GGA-PBEsol gives Zn10SSe8Te (Cm) a lattice constant a of 28.46 Å, a lattice constant b of 4.006 Å, a lattice constant c of 8.008 Å, a density of 5.309 g/cm³, a mean distance to the nearest neighbour of 2.424 Å and a β of the conventional cell of 98.09 °.